First-principles data

compound, space group, case, functional, remark, result, experimental value
ordered W0.5Mo0.5N, "P3m1, no. 156", -, PET-MAD-S 1.6 (machine-learned potential), -, lowest zone-center optical phonon frequency (negative if imaginary) 82.98 cm⁻¹, -
Zr2GeSiS2, "P-4m2, no. 115", "neutral vacant Zr site (Va_Zr), supercell size: 24 atoms", MS2, doubtful, net spin magnetization integrated over the cell 0.404 μ_B; maximum spin magnetic moment on a single atom 0.023 μ_B, -
lanthanum dititanate, "Cmc21, no. 36", "neutral vacant La site (Va_La) (7-fold site), 44-atom host supercell, chemical potentials taken from the elemental phases", r²SCAN+D3(BJ)-ATM, doubtful: it includes the strain energy of another functional's geometry, E_f 14.10 eV, -
HfNbO4(100), "I-4m2, no. 119", 7.9 Å thick film, PBEsol, -, work function 3.03 eV, -
rock-salt ytterbium monosulfide(001), "Fm-3m, no. 225", 17.0 Å thick film, PET-OMat-S (machine-learned potential), -, γ_surf 0.41 J/m2, -
low cristobalite (silica), -, "neutral H interstitial defect (H_i), 24-atom supercell, Si-rich conditions", PBE, -, E_f 2.45 eV, -
VZn3, Pm-3m, "In substituting for Zn, 1 in 24", PBEsol, -, electronic DOS in a window of about ±0.4 eV centered on the Fermi energy 0.488 states/eV per atom, -
ZrTa2C3, "P-3m1, no. 164", -, SCAN, -, electronic DOS in a window of about ±0.2 eV centered on the Fermi energy 0.272 states/eV per atom, -
MnCoF4, -, "(100) film, about 10 Å thick ({110} on the underlying tetragonal axes), with H for the outermost F", PBE+U, -, valence band maximum below the vacuum level 3.99 eV, -
CoNiB2, C2/m, "(100) surface, 3.6 Å film", PBEsol, -, computed energy gap 0.00 eV, -
NaScAg2AsP, "P321, no. 150", -, PBE, -, E_f -0.54 eV atom⁻¹, -
corundum-type indium(III) oxide, "R-3c, no. 167", -, PBE, -, cell length a 5.581 Å; length of lattice vector c 14.77 Å; density ρ 6.945 g/cm^3; mean distance to the closest neighbouring atom 2.158 Å; minimum interatomic distance 2.158 Å, "a = 5.487, c = 14.51 Å (α, corundum), density = 7.31 g/cm³ (rhombohedral, calculated from the unit cell)"